Simulation summary

| Compound | Case | Method | Remark | Energy relative to the polar Pca21 film [meV per formula unit] |
|---|---|---|---|---|
| monoclinic (P21/c) Hf0.5Zr0.5O2 with Sc on 12.5% of the cation sites and compensating vacancies on 3.12% of the O sites | clamped to the polar phase's (001) plane at +2% biaxial strain, in its own lowest orientation, one quasi-random Hf14Zr14Sc4O62 cell | r2SCAN | not checked against measurements | -81.1 |
| tetragonal (P42/nmc) HfO2 with Gd on 6.25% of the cation sites and compensating vacancies on 1.56% of the O sites | clamped to the polar phase's (001) plane at +2% biaxial strain, in its own lowest orientation, one quasi-random Hf30Gd2O63 cell | HSE06 on r2SCAN+rVV10 geometries | the same calculation in r2SCAN+rVV10 missed its lab check; the tetragonal cell is distorted, and is tetragonal only on average | 4.6 |
| monoclinic (P21/c) ZrO2 with Sr on 6.25% of the cation sites and compensating vacancies on 3.12% of the O sites | clamped to the polar phase's (001) plane at 0% biaxial strain, in its own lowest orientation, one quasi-random Zr30Sr2O62 cell | HSE06 on r2SCAN+rVV10 geometries | not checked against measurements | -14.3 |
| polar orthorhombic (Pca21) HfO2 with La on 6.25% of the cation sites and compensating vacancies on 1.56% of the O sites | clamped to the polar phase's (001) plane at -3% biaxial strain, in its own lowest orientation, one quasi-random Hf30La2O63 cell | r2SCAN+rVV10 | not checked against measurements | -58.6 |
| HfO2:(Al,Nb) in the polar Pca2₁ phase, on 6.25% and 6.25% of cation sites respectively | epitaxially strained to the (001) plane of the polar phase at 0% biaxial strain, in its own lowest-energy orientation, single Hf28Al2Nb2O64 SQS | PBEsol | not checked against measurements | 0.0 |
| P21/c monoclinic phase of Hf0.5Zr0.5O2 with N dopants at 3.12% of anion sites and charge-neutralizing O vacancies at 1.56% of sites | epitaxially strained to the (111) plane of the polar phase at +2% biaxial strain, in its own lowest-energy orientation, single Hf16Zr16O61N2 SQS | LDA | not checked against measurements | -19.2 |
| Sn-doped t-Hf0.5Zr0.5O2 (P42/nmc, 6.25% Sn on cation sites) | epitaxially strained to the (001) plane of the polar phase at -2% biaxial strain, in its own lowest-energy orientation, single Hf15Zr15Sn2O64 SQS | LDA | the same calculation in r2SCAN+rVV10 missed its lab check | 29.4 |
| HfO2:(Y,Nb) in the polar Pca2₁ phase, on 6.25% and 6.25% of cation sites respectively | epitaxially strained to the (001) plane of the polar phase at +2% biaxial strain, in its own lowest-energy orientation, single Hf28Y2Nb2O64 SQS | r2SCAN | not checked against measurements | -12.3 |
| P21/c monoclinic phase of ZrO2 with La dopants on 6.25% of cation sites and Ta co-dopants on 6.25% | epitaxially strained to the (001) plane of the polar phase at -2% biaxial strain, in its own lowest-energy orientation, single Zr28La2Ta2O64 SQS | LDA | not checked against measurements | -6.4 |
| Sn-doped antipolar orthorhombic Pbca HfO2 with 6.25% of the cation sites occupied by Sn | epitaxially strained to the (111) plane of the polar phase at -2% biaxial strain, in its own lowest-energy orientation, single Hf30Sn2O64 SQS | PBEsol | not checked against measurements | -24.2 |
| polar orthorhombic (Pca21) ZrO2 with Sc on 12.5% of the cation sites and compensating vacancies on 3.12% of the O sites | epitaxially strained to the (001) plane of the polar phase at +2% biaxial strain, in its own lowest-energy orientation, single Zr28Sc4O62 SQS | HSE06 on r2SCAN+rVV10 geometries | not checked against measurements; the polar phase is strongly distorted | -14.0 |
| polar orthorhombic (Pca21) HfO2 with La on 12.5% of the cation sites and compensating vacancies on 3.12% of the O sites | epitaxially strained to the (111) plane of the polar phase at 0% biaxial strain, in its own lowest-energy orientation, single Hf28La4O62 SQS | LDA | not checked against measurements | -0.4 |
| polar orthorhombic (Pca21) ZrO2 with La on 6.25% of the cation sites and compensating vacancies on 1.56% of the O sites | epitaxially strained to the (001) plane of the polar phase at -3% biaxial strain, in its own lowest-energy orientation, single Zr30La2O63 SQS | HSE06 on r2SCAN+rVV10 geometries | not checked against measurements | -52.8 |